Q: What does PBEsol on HSE06 geometries give for carbon at the aluminum position (C(Al)) in α-Al2O3 (R-3c) (charge +3, spin 1, about C1 symmetry, nucleus: Al with 6 O at 1.84 to 2.03 Å, 2.0 Å from the atom with the most spin) (remark: the isotropic part lacks core polarization)?
A: The isotropic ²⁷Al hyperfine coupling a is -10.2 MHz and the axial ²⁷Al hyperfine coupling b (A∥ = a + 2b) is -0.19 MHz.

Task: estimate the HSE06 result for an aluminum monovacancy next to carbon at the nitrogen position (V(Al)–C(N)) in wurtzite AlN (P63mc) (charge -1, spin 1/2, about Cs symmetry, nucleus: Al with 4 N at 1.80 to 1.91 Å, 3.79 Å from the atom with the most spin, mean of 2 alike) (remark: this charge is never the stable one; the isotropic part lacks core polarization).
Answer: isotropic ²⁷Al hyperfine coupling a -2.93 MHz and axial ²⁷Al hyperfine coupling b (A∥ = a + 2b) 0.30 MHz